Crystal & Symmetry & Case & Method & Remark & Result \\
\hline
VHfCN & R3m & +1.5% uniaxial strain parallel to [1-100] & r2SCAN meta-GGA & - & volume 10.5 Å³/atom \\
Ta2TiSiC4 & P3m1 & ε_biax = -1% in the (10-10) plane & r2SCAN meta-GGA & - & density of states within about 0.2 eV of the Fermi level 0.430 states/eV per atom; energy relative to the unstrained cell 2.376 meV/atom; mean in-plane stress, positive in tension -3.112 GPa \\
Co3RuNi4Si4 & Cm & - & r2SCAN meta-GGA & - & volume 11.1 Å³/atom \\
Ti2MoGe6 & C222 & ε_biax = +0.5% in the (001) plane & r2SCAN meta-GGA & - & longest distance from Mo to its first shell of neighbours 2.850 Å; strain normal to the (001) plane -0.159 % \\
PtNiCu2Al6 & P3m1 & ε_biax = +1% in the (0001) plane & TM & - & density of states within about 0.2 eV of the Fermi level 0.198 states/eV per atom \\
HfTiNi & Pnma & - & SevenNet-l3i5 (machine-learned potential) & - & lowest optical phonon at the zone centre (negative if imaginary) 54.16 cm⁻¹ \\
Fe3Co2Mn & P-3m1 & - & WC & - & magnetic moment 2.19 μB/atom \\
Na2CdSnCl6 & R3 & - & GGA-PBEsol & - & formation energy -1.39 eV/atom \\
Ba2Y2O5 & P2_1/c & - & GGA-PBEsol & doubtful: the cell's symmetry or starting geometry may have kept it from a lower structure & formation energy -3.02 eV/atom \\
CaGeC2O6 & R-3 & - & r2SCAN meta-GGA & - & volume 12.2 Å³/atom \\
Co3Al2 & P4/mmm & - & GGA-PBEsol & - & density of states within about 0.2 eV of the Fermi level 0.678 states/eV per atom; spin polarisation near the Fermi level -28.66 %; largest spin moment on one atom 1.780 μB; magnetocrystalline anisotropy (positive for an easy axis) -0.018 meV/atom; magnetocrystalline anisotropy per volume (positive for an easy axis) -0.252 MJ/m³; orbital moment of the most magnetic element 0.025 μB \\
LiCd3Ta2Pd18 & I4mm & - & PET-OMAD-S (machine-learned potential) & - & lowest optical phonon at the zone centre (negative if imaginary) 62.34 cm⁻¹ \\
FePt2Ni & P4/mmm & +1% uniaxial strain parallel to [100] & MACE-MPA-0 (machine-learned potential) & - & volume 13.8 Å³/atom \\
AlBN2 & P-4m2 & ε_biax = -3% in the (110) plane & GGA-PBEsol & - & energy relative to the unstrained cell 23.54 meV/atom; mean in-plane stress, positive in tension -16.12 GPa \\
HfCoGe & Pnma & +4.5% (010) biaxial strain, out-of-plane dimension fixed & GGA-PBEsol & - & density of states within about 0.4 eV of the Fermi level 0.724 states/eV per atom; energy relative to the unstrained cell 65.82 meV/atom; mean in-plane stress, positive in tension 14.41 GPa \\
K2FeO4 & Cmcm & - & PET-OMat-S (machine-learned potential) & - & bulk modulus 26 GPa \\
SnZrMoS6 & P3m1 & - & r²SCAN+rVV10 & - & volume 21.2 Å³/atom \\
Mg3Ag4Al & I4/mmm & in the Mg3Pd4Al lattice & GGA-PBEsol & - & density of states within about 0.2 eV of the Fermi level 0.219 states/eV per atom \\
Ru2CuAl6 & C2/c & -1% uniaxial strain parallel to [010] & HSE06 hybrid DFT & - & volume 16.4 Å³/atom \\
Y2NiZnO6 & R-3 & - & r2SCAN meta-GGA & - & formation energy -2.57 eV/atom \\
Sn2Te3 & R-3m & - & HSE06 hybrid DFT & - & density of states within about 0.2 eV of the Fermi level 0.307 states/eV per atom \\
Sc3SbTe2 & C2/c & - & PET-OMat-S (machine-learned potential) & - & bulk modulus 61 GPa \\
MnSnGe & I4mm & AFM ↑↓↑↓ & r2SCAN meta-GGA & - & largest spin moment on one atom 3.059 μB \\
CoNi2Ga & P4/mmm & - & HISS & - & density of states within about 0.2 eV of the Fermi level 0.311 states/eV per atom; spin polarisation near the Fermi level -12.87 %; largest spin moment on one atom 1.933 μB \\
BaSrZn2Cl8 & I-4 & - & r2SCAN meta-GGA & - & computed smallest direct gap 5.221 eV \\
FeBiTe & P2_1/c & - & WC & doubtful: the gap is so narrow that the bands may be inverted & hole mass (harmonic mean over directions) 0.652 m_e \\
BaAg2Ge2 & I4/mmm & +0.8% uniaxial strain along [100] & GGA-PBEsol & - & density of states within about 0.2 eV of the Fermi level 0.359 states/eV per atom; energy relative to the unstrained cell 0.349 meV/atom; uniaxial stress, positive in tension 0.750 GPa \\
CBr4N2S3 & Pna2_1 & under 1 GPa & rVV10 & doubtful: two programs disagree under rVV10 & electron effective mass 4.93 m_e \\
Bi4SeS & P-3m1 & - & optPBE-vdW & - & volume 31.5 Å³/atom \\
Cu2CdSiSe2Te2 & Fmm2 & - & GGA-PBEsol & - & volume 24.6 Å³/atom \\
MnNi2Al & P4/mmm & - & r2SCAN meta-GGA & - & volume 12.0 Å³/atom \\
WNiP & P-62m & - & HSE06 hybrid DFT & - & computed band gap 0.00 eV \\